When NbAu2 on 6H-SiC(000-1) is calculated with r2SCAN with HSE06 band edges (remark: this method failed its lab check), the electron barrier is 1.82 eV and the hole barrier is 1.09 eV.

We ran r2SCAN+rVV10 with HSE06 band edges on Fm-3m ThSe(100) on Pm-3m SrTiO3(100) (remark: this method failed a lab check: a barrier's change between two metals on one substrate) and found that its electron barrier is 0.10 eV and its hole barrier is 3.23 eV.

When the 4H-SiC–a-Al0.8Ga0.2O1.5 interface is calculated with r2SCAN with hybrid band edges (remark: a learned potential made the glass; this method failed a lab check: barrier for electrons), the electron barrier is 0.493 eV.

When titanium substitution for nickel at the NiSi(001)/Si(001) interface (1.12×10¹⁴ cm⁻²) is calculated with DFT-HSE06 (remark: an idealized interface; the same calculation in r2SCAN failed its lab check), the electron barrier is 0.82 eV and the hole barrier is 0.33 eV.